Computed values

DFT (r2SCAN) gives the 193Ir Mössbauer spectrum of K3Ir2O6 in R-3 an average isomer shift relative to Ir metal of -0.39 mm/s.
r²SCAN+rVV10 gives indium selenide chloride (InSeCl) in #14 a principal component of the electric field gradient at the chlorine site of -3.87 ×10²¹ V/m², a Cl-site field-gradient asymmetry parameter of 0.94, a magnitude of the Cl quadrupole coupling constant of 7.64 MHz and a highest pure quadrupole resonance frequency of chlorine of 4.34 MHz.